Calculated properties

[harmonic transition-state theory on RPBE//rev-vdW-DF2] reaction Al(CH3CH(CH2)CH3)I2* → Al(CH3CH(CH2)CH3)I* + I* on Al/Cu-terminated η2-CuAl(001) (axes b < c < a) (remark: no saddle was found on the path): log10 of the forward rate constant in s⁻¹ (200 °C) = 10.8, log10 of the forward rate constant in s⁻¹ (300 °C) = 11.4, log10 of the forward rate constant in s⁻¹ (400 °C) = 11.8, log10 of the backward rate constant in s⁻¹ (300 °C, per site at unit coverages) = 11.7, log10 of the reaction probability per collision from the gas (300 °C) = 0.0
[optB86b-vdW on r²SCAN geometries] TiSi (space group Pnma), dissolved Ga, rich limits set by the pure elements or spontaneous vacancies, ignoring other compounds (remark: not checked against measurements): equilibrium activation energy of diffusion as an interstitial, from its most stable site (Ti-rich) = 6.89 eV, equilibrium activation energy of diffusion as an interstitial, from its most stable site (Si-rich) = 5.35 eV